DFT results

Crystal & Symmetry & Case & Method & Directionally averaged hole effective mass (harmonic mean) [m_e] \\
\hline
monoclinic ordered Hf0.25Zr0.25Ti0.5O2 & P2 & +1.5% [010] uniaxial strain & r2SCAN & 1.623 \\
tetragonal ordered Sc0.5Ga0.5BN2 & P-42m & - & PBE & 1.266 \\